r2SCAN meta-GGA run on hexagonal La2O3 (space group P-3m1, no. 164), substitutional nitrogen on the oxygen site paired with substitutional zirconium on the lanthanum site (N(O)–Zr(La)), charge 0, at a 4-fold site of O, C3v symmetry, atom: the defect's N, with 1 Zr, 3 La and 3 O as neighbours finished: single-atom spring constant k_max along the stiffest direction with all other atoms clamped = 21.8 eV/Å², intermediate principal value of the onsite force-constant tensor Φ_ii (all other atoms clamped) = 12.1 eV/Å², self-force constant along the softest principal axis with the rest of the lattice frozen = 12.1 eV/Å²
r2SCAN meta-GGA run on zinc-blende GaP, substitutional silicon on the gallium site paired with substitutional tellurium on the phosphorus site (Si(Ga)–Te(P)), charge 0, C3v symmetry, atom: the defect's Si, with 3 P as neighbours finished: single-atom spring constant k_max along the stiffest direction with all other atoms clamped = 13.3 eV/Å², intermediate principal value of the onsite force-constant tensor Φ_ii (all other atoms clamped) = 13.2 eV/Å², self-force constant along the softest principal axis with the rest of the lattice frozen = 4.88 eV/Å²
r2SCAN meta-GGA run on HfO2 (space group Pca21, no. 29), substitutional carbon on the oxygen site paired with substitutional silicon on the hafnium site (C(O)–Si(Hf)), charge -2, at a 4-fold site of O, C1 symmetry, atom: the defect's Si, with 3 O and 1 C as neighbours finished: single-atom spring constant k_max along the stiffest direction with all other atoms clamped = 31.1 eV/Å², intermediate principal value of the onsite force-constant tensor Φ_ii (all other atoms clamped) = 27.8 eV/Å², self-force constant along the softest principal axis with the rest of the lattice frozen = 19.0 eV/Å²
r2SCAN meta-GGA run on wurtzite AlN, substitutional carbon on the nitrogen site paired with a nitrogen vacancy (C(N)–V(N)), charge +2, Cs symmetry, atom: the defect's C, with 4 Al as neighbours finished: single-atom spring constant k_max along the stiffest direction with all other atoms clamped = 30.3 eV/Å², intermediate principal value of the onsite force-constant tensor Φ_ii (all other atoms clamped) = 22.0 eV/Å², self-force constant along the softest principal axis with the rest of the lattice frozen = 19.0 eV/Å²